{"formula": "Fe5Pt4Co intermetallic", "sg": "#123", "xc": "WC", "density of states within about 0.2 eV of the Fermi energy [states/eV per atom]": 0.763, "spin polarisation of the electronic states near the Fermi level [%]": -48.66, "maximum atom-resolved spin moment [Bohr magnetons]": 2.991}
{"formula": "In6GaBi intermetallic", "sg": "#123", "case": "under biaxial strain of -3% in the (100) plane", "xc": "DFT-PBEsol", "density of states within about 0.2 eV of the Fermi energy [states/eV per atom]": 0.479, "average of the two in-plane principal stresses (tension taken as positive) [GPa]": -0.286}
{"formula": "MoPt2-type VNi2", "xc": "MS-PBEl", "density of states within about 0.2 eV of the Fermi energy [states/eV per atom]": 0.827, "average electron speed at the Fermi level [10⁵ m/s]": 3.574}
{"formula": "Mn4NiIr3", "sg": "I4/mmm", "xc": "DFT-HSE06", "density of states within about 0.2 eV of the Fermi energy [states/eV per atom]": 0.396, "spin polarisation of the electronic states near the Fermi level [%]": 66.45, "maximum atom-resolved spin moment [Bohr magnetons]": 3.924}
{"formula": "Ni2In3Bi intermetallic", "sg": "#42", "case": "fixed Ag2In3Bi cell", "xc": "DFT-r2SCAN", "remark": "doubtful: this method may have relaxed the cell to another structure than the given one", "density of states within about 0.2 eV of the Fermi energy [states/eV per atom]": 0.579}
{"formula": "Pd2In3 intermetallic", "sg": "#164", "case": "(0001) in-plane biaxial strain of +2.4%, no out-of-plane cell relaxation", "xc": "DFT-PBEsol", "density of states within about 0.2 eV of the Fermi energy [states/eV per atom]": 0.312, "average of the two in-plane principal stresses (tension taken as positive) [GPa]": 4.864}
{"formula": "La2PdAs2 (lanthanum palladium arsenide)", "sg": "#194", "case": "P = 1.5 GPa", "xc": "r2SCAN-L", "density of states within about 0.2 eV of the Fermi energy [states/eV per atom]": 0.198}
{"formula": "Y3CoTe (yttrium cobalt telluride)", "sg": "#11", "case": "+3% [010]/[100] shear strain", "xc": "HSE12s", "remark": "doubtful: the cells may differ in a second way, such as a distortion that only some of them made, so their differences needn't come from the stated change", "density of states within about 0.2 eV of the Fermi energy [states/eV per atom]": 0.432, "elastic strain energy [meV per atom]": -6.602, "shear stress [GPa]": 0.445}
{"formula": "Ir2NiCu2Al5 intermetallic", "sg": "#8", "case": "fixed Co2NiCu2Al5 cell", "xc": "DFT-HSE06", "density of states within about 0.2 eV of the Fermi energy [states/eV per atom]": 0.285}
{"formula": "Sc4Pd5In intermetallic", "sg": "#123", "xc": "BLYP", "density of states within about 0.2 eV of the Fermi energy [states/eV per atom]": 0.645}
{"formula": "ScSbS2", "sg": "#15", "xc": "OFR2", "density of states within about 0.2 eV of the Fermi energy [states/eV per atom]": 0.154}
{"formula": "Cr2Ir intermetallic", "sg": "#63", "xc": "DFT-r2SCAN", "remark": "doubtful: the average over energy may be far from the value at the Fermi level itself, and can even change the other way", "density of states within about 0.2 eV of the Fermi energy [states/eV per atom]": 1.060}
{"formula": "TiV2Ta3Ge3", "sg": "Amm2", "case": "+6.75% shear strain between [001] and [100]", "xc": "DFT-PBEsol", "density of states within about 0.2 eV of the Fermi energy [states/eV per atom]": 0.933, "spin polarisation of the electronic states near the Fermi level [%]": 14.31, "maximum atom-resolved spin moment [Bohr magnetons]": 0.706, "elastic strain energy [meV per atom]": 27.17, "shear stress [GPa]": 8.219}
{"formula": "Ir5Co intermetallic", "sg": "#65", "xc": "DFT (LDA)", "density of states within about 0.2 eV of the Fermi energy [states/eV per atom]": 1.087}
{"formula": "Zr3S4SeTe", "sg": "#156", "xc": "r2SCAN-L", "density of states within about 0.2 eV of the Fermi energy [states/eV per atom]": 0.212}
{"formula": "Rh2CoPtAl4", "sg": "R-3m", "case": "+2% biaxial strain in the (0001) plane, other dimensions held", "xc": "DFT (LDA)", "density of states within about 0.2 eV of the Fermi energy [states/eV per atom]": 0.602, "spin polarisation of the electronic states near the Fermi level [%]": 9.91, "maximum atom-resolved spin moment [Bohr magnetons]": 0.514}
{"formula": "MoNi8 intermetallic", "sg": "#139", "xc": "vdW-DF3-opt1", "density of states within about 0.2 eV of the Fermi energy [states/eV per atom]": 1.231}
{"formula": "YZnGa2 intermetallic", "sg": "#129", "case": "fixed YZnSn2 cell", "xc": "DFT-r2SCAN", "density of states within about 0.2 eV of the Fermi energy [states/eV per atom]": 0.684}
{"formula": "TaWCo3 intermetallic", "sg": "#9", "xc": "DFT-HSE06", "density of states within about 0.2 eV of the Fermi energy [states/eV per atom]": 0.465}
{"formula": "eta2-AlCu", "case": "under biaxial strain of +0.75% in the (001) plane", "xc": "BLYP", "density of states within about 0.2 eV of the Fermi energy [states/eV per atom]": 0.221, "elastic strain energy [meV per atom]": 1.035, "average of the two in-plane principal stresses (tension taken as positive) [GPa]": 1.442}
{"formula": "NbPt intermetallic", "sg": "#166", "xc": "DFT (LDA)", "density of states within about 0.2 eV of the Fermi energy [states/eV per atom]": 0.792}
{"formula": "Co4Pd3Pt2 intermetallic", "sg": "#12", "xc": "DFT (LDA)", "density of states within about 0.2 eV of the Fermi energy [states/eV per atom]": 1.028, "spin polarisation of the electronic states near the Fermi level [%]": -60.74, "maximum atom-resolved spin moment [Bohr magnetons]": 1.839}
{"formula": "Sr2PtGe (strontium platinum germanide)", "sg": "#160", "xc": "DFT-r2SCAN", "density of states within about 0.2 eV of the Fermi energy [states/eV per atom]": 0.647, "G_VRH [GPa]": 10.24, "Hill Young's modulus E_H [GPa]": 26.99, "C11 [GPa]": 72.21, "C12 [GPa]": 27.52, "C13 [GPa]": 6.68}
{"formula": "VMnIrNi intermetallic", "sg": "#47", "case": "fixed VMnIrRh cell", "xc": "DFT (LDA)", "remark": "doubtful", "density of states within about 0.2 eV of the Fermi energy [states/eV per atom]": 0.938, "average electron speed at the Fermi level [10⁵ m/s]": 2.880, "spin polarisation of the electronic states near the Fermi level [%]": 4.17, "maximum atom-resolved spin moment [Bohr magnetons]": 2.077}
{"formula": "Au2AgCu2Sn2", "sg": "C2/m", "xc": "BEEF-vdW", "remark": "doubtful", "density of states within about 0.2 eV of the Fermi energy [states/eV per atom]": 0.318}
{"formula": "W5Mo3 intermetallic", "sg": "#123", "xc": "DFT-PBEsol", "remark": "doubtful", "density of states within about 0.2 eV of the Fermi energy [states/eV per atom]": 0.456}
{"formula": "Y2Co2CAl2", "sg": "#12", "case": "fixed Y2Co2CSn2 cell", "xc": "DFT-PBEsol", "density of states within about 0.2 eV of the Fermi energy [states/eV per atom]": 0.574}
{"formula": "SnTe3 (tin telluride)", "sg": "#123", "xc": "r2SCAN+SOC", "remark": "doubtful", "density of states within about 0.2 eV of the Fermi energy [states/eV per atom]": 0.503}
{"formula": "NaZnBiSb", "sg": "I4/mmm", "xc": "DFT-HSE06", "density of states within about 0.2 eV of the Fermi energy [states/eV per atom]": 0.327}
{"formula": "CaTiIrAl intermetallic", "sg": "#129", "case": "under biaxial strain of -1.5% in the (110) plane", "xc": "DFT-r2SCAN", "remark": "doubtful: the average over energy may be far from the value at the Fermi level itself, and can even change the other way", "density of states within about 0.2 eV of the Fermi energy [states/eV per atom]": 0.227}
{"formula": "CoPd3Fe3 intermetallic", "sg": "#160", "xc": "DFT-r2SCAN", "density of states within about 0.2 eV of the Fermi energy [states/eV per atom]": 0.754, "spin polarisation of the electronic states near the Fermi level [%]": -65.74, "maximum atom-resolved spin moment [Bohr magnetons]": 3.250}
{"formula": "V2WSi6 (vanadium tungsten silicide)", "sg": "#21", "case": "-2% uniaxial deformation along [001]", "xc": "DFT-HSE06", "density of states within about 0.2 eV of the Fermi energy [states/eV per atom]": 0.225, "stress along the uniaxial loading direction (positive for tension) [GPa]": -10.23}